We ran r²SCAN on Zr2Pd4Au3 (No. 12) and found that its density of states at the Fermi level with spin-orbit coupling is 0.42 per eV per atom.
When Y3Ru2 (No. 176) is calculated with r²SCAN, the imaginary part of the dielectric constant due to interband transitions at 3 eV is 19 and the imaginary part of the dielectric constant due to interband transitions at 5 eV is 5.9.
We ran r²SCAN on Y2MgSnC (No. 123) and found that its intensity reflection coefficient at 450 nm is 43 %, its intensity reflection coefficient at 550 nm is 48 %, its intensity reflection coefficient at 633 nm is 44 % and its intensity reflection coefficient at 650 nm is 44 %.
We ran r2SCAN+rVV10 on Y6Sn2AsTe3 (No. 12) and found that its 4d-projected local density of states at the Fermi level per eV per yttrium atom is 0.33, its 5s-projected local density of states at the Fermi level per eV per tin atom is 0.001, its 5p-projected local density of states at the Fermi level per eV per tin atom is 0.13, its 4s-projected local density of states at the Fermi level per eV per arsenic atom is 0.002, its 4p-projected local density of states at the Fermi level per eV per arsenic atom is 0.038 and its 5s-projected local density of states at the Fermi level per eV per tellurium atom is 0.002.
We ran r2SCAN shifted to the HSE06 gap on Sr6N3H2Br (No. 164) and found that its long-wavelength index of refraction is 2.16, its high-frequency relative permittivity is 4.68, its n at 589 nm is 2.32, its optical birefringence (λ → ∞) is 0.048, its birefringence value (Δn) at λ = 589 nm is 0.076 and its νd is 8.4.
We ran r2SCAN+rVV10 on Fr2NpS3 (No. 15) and found that its theoretical bandgap energy is 0.6 eV.
When Sr2ZnHfSe5 (No. 36) is calculated with r2SCAN+rVV10, the 3d-projected electron count per Zn site in the occupied bands is 10, the centroid of the occupied Zn 3d PDOS (E_VBM = 0) is -6.46 eV, the 5d-projected electron count per Hf site in the occupied bands is 2.6, the 4p-projected electron count per Se site in the occupied bands is 5.0 and the centroid of the occupied Se 4p PDOS (E_VBM = 0) is -2.20 eV.
We ran HSE06 on SrYAlS4 (No. 11) and found that its theoretical bandgap energy is 2.7 eV.
We ran r2SCAN+rVV10 on C6H18Br4N2Po (No. 9) and found that its principal EFG component Vzz at the Po site is -332 ×10²¹ V/m² and its ηQ(Po) is 0.03.
When Pd8GaAl2 (No. 12) is calculated with r²SCAN, the free-carrier plasma frequency is 5.13 eV, the RMS Fermi velocity is 6.53 ×10⁵ m/s, the λ × ρ0 is 13.0 ×10⁻¹⁶ Ω m², the min. plasma freq. is 4.85 eV, the largest intraband plasma frequency is 5.60 eV and the ρλ product along the best axis is 10.9 ×10⁻¹⁶ Ω m².
We ran r²SCAN on Sc4NiCu2Ga (R-3m) and found that its average partial charge on scandium by Bader partitioning is 1.48 e, its average partial charge on nickel by Bader partitioning is -1.78 e, its average partial charge on copper by Bader partitioning is -1.33 e and its average partial charge on gallium by Bader partitioning is -1.47 e.
We ran r²SCAN on La2Hf2O7 (Cmc21) and found that its density-of-states mass of conduction electrons is 2.9 mₑ, its effective conduction band density of states (300 K) is 1.2e+20 per cm³, its energy offset of the second conduction band from the first is 0.18 eV, its effective mass of holes is 4.9 mₑ, its hole density-of-states effective mass is 8.7 mₑ and its Nv at 300 K is 6.4e+20 per cm³.